## a-InGaZnO (In:Ga:Zn = 3:2:1), random O atom, without defects
r2SCAN with a full core hole results
remark: such values missed their lab check; a learned potential made the glass
64-site average of the O K-shell photoabsorption threshold Eth (0.25 Mb crossing, 1 eV smearing, calibrated to the experimental ZnO peak position): 531.95 eV
O K-edge onset (σ = 0.25 Mb, 1 eV broadening, calibrated to expt. ZnO peak, min. of 64 sites): 530.86 eV
O K-edge XANES onset energy (maximum across 64 sites, 0.25 Mb cross-section criterion, 1 eV broadening, energy scale aligned with the measured ZnO peak): 532.92 eV
spread (1 s.d.) of the X-ray absorption onset at the oxygen K edge among 64 sites: 0.45 eV
mean O K-edge onset energy of the 16 sites coordinated by 2 In and 1 Ga (at a cross section of 0.25 Mb, 1 eV broadening, aligned to the experimental ZnO peak): 531.84 eV
mean O K-edge onset energy of the 6 sites coordinated by 2 In and 2 Ga (at a cross section of 0.25 Mb, 1 eV broadening, aligned to the experimental ZnO peak): 532.31 eV